Simulation summary

Compound; Symmetry; Case; Theory; Remark; Result
ordered Mg0.25Hg0.5Cd0.25Te; I-42m; -; r2SCAN+rVV10; -; "quadrupole coupling size (Hg) 6.16 MHz; highest NQR line (Hg) 3.08 MHz"
CoIr2La6; P21/c; -; DFT (r2SCAN); -; "field gradient Vzz (Ir) -23.2 ×10²¹ V/m²; field gradient's asymmetry (Ir) 0.03"
BaGaO8P2; P-3; -; DFT (r2SCAN); -; "spin wave stiffness 551 meV Å²; exchange stiffness 1.4 pJ/m"
wurtzite-stannite Cu2HgSe4Si; -; -; GW (G0W0 from r2SCAN); -; theoretical band gap 0.91 eV
Cr3Rh4Ir; I4/mmm; -; DFT (r2SCAN); -; "field gradient Vzz (Ir) -6.66 ×10²¹ V/m²; field gradient's asymmetry (Ir) 0.00; quadrupole coupling size (Ir) 131 MHz; highest NQR line (Ir) 65.7 MHz"
Cu2SSiTe3Zn; Cm; -; DFT (r2SCAN); -; "rms displacement at 298 K (Cu, a) 0.124 Å; rms displacement at 298 K (Cu, b) 0.123 Å; rms displacement at 298 K (Cu, c) 0.122 Å; rms displacement at 298 K (Zn, a) 0.121 Å; rms displacement at 298 K (Zn, b) 0.112 Å; rms displacement at 298 K (Zn, c) 0.119 Å"
C13H5Cl4N2S; P-1; -; r2SCAN+rVV10; -; formation energy 0.04 eV/atom
BiVO4; Pbcn; V on Bi's site, in the growth that favours it most; r2SCAN with HSE06 band edges; further charges may be stable; formation energy with Fermi level in mid gap 1.21 eV
Au2F19Sb3Xe2; P-1; 197Au Mössbauer spectroscopy; r2SCAN+rVV10; -; "quadrupole splitting (Au) 2.38 mm/s; field gradient Vzz (Au) 19.8 ×10²¹ V/m²; field gradient's asymmetry (Au) 0.92"
Eu2Re6S11; R-3c; -; r2SCAN+U; -; "Curie temperature 0.39 K; mean field temperature 4.5 K; Curie Weiss temperature 4.5 K; magnon bandwidth 0.66 meV"
Mg2NF(001) (I41/amd)/CaPtO3(010) (Cmcm); -; -; r2SCAN+rVV10; -; "work of separation 1.09 J/m²; shortest distance across 2.07 Å; interface dipole 2.45 eV"
AuInS2; P63/mmc; 197Au Mössbauer spectrum; DFT (r2SCAN); -; "quadrupole splitting (Au) -5.29 mm/s; field gradient Vzz (Au) -49.9 ×10²¹ V/m²; field gradient's asymmetry (Au) 0.00"